Crystal & Case & Method & Remark & C 1s core-level shift (CLS) with respect to the C atom of the free Hhfac molecule that is bonded to O and 2 C and lies 1.23, 1.43 and 1.54 Å from its heavy neighbours [eV] & Final-state (screening) part of the C 1s shift (relative to C bonded to O and 2 C in gaseous Hhfac, 1.23, 1.43 and 1.54 Å from its heavy neighbours) [eV] \\
\hline
hydroxylated monoclinic HfO2(-111), with 2.3 terminal OH and 2.3 bridging OH per nm² & C atom (in C5HF6O2; bonded to O and 2 C; one of 2 alike) of reacted hexafluoroacetylacetone (enol) (split into C5HF6O2 (on Hf) and H (on O)), coverage 0.76 per nm² & r2SCAN ΔSCF on r2SCAN+rVV10 geometries & not checked against measurements; other products may be lower; less sure, as electrons probably drifted into a level that the hole pulls down & -1.65 & -1.51 \\